First-principles data

crystal & system & method & remark & result \\
\hline
non-crystalline SiO2 with 4.1 surface OH groups per square nanometer & MoF6 adsorbed on a full inhibitor layer of butylphosphonic acid (bound by BuPO3H2 + OH* → PC4H10O3* + H2O; 3.4 per nm²), at a gas pressure of 10 Pa, in a 1.45 nm² simulation cell & transition-state theory on optB88-vdW//r2SCAN+rVV10 & not checked against measurements; one patch of a glass that a learned potential made; the slab has a lower form; with estimated vibrations & log10 of the equilibrium fractional coverage of the molecular (non-dissociated) precursor state at 400 °C, ignoring its reactions -6.6 \\
β-Si3N4(0001) with 6.0 OH and 6.0 NH per nm², carrying the product of Mo(CO)6 → Mo(CO)5* + CO & H2 adsorbed, at a gas pressure of 10 Pa, in a 1.50 nm² simulation cell & transition-state theory on r2SCAN+rVV10 & not checked against measurements; the slab has a lower form & log10 of the equilibrium fractional coverage of the molecular (non-dissociated) precursor state at 250 °C, ignoring its reactions -7.9 \\